DFT results

compound	case	method	remark	quadrupole coupling C_Q of ⁷¹Ga [MHz]
amorphous In-Ga oxide (In:Ga = 1:5)	Ga atom (bonded to 5 O; to 4 O without the defect; 3.91 Å from the defect) at interstitial H (charge -1; as a hydroxyl; nearest metals Ga at 2.5 Å, In at 2.7 Å, Ga at 2.7 Å, Ga at 2.9 Å and Ga at 2.9 Å)	LAK on r2SCAN geometries	such values missed their lab check; a learned potential made the glass; metals trap two of the electrons, and in HSE06 such forms are almost never as stable as charge +1; the sign means little, as η is near 1	-18.0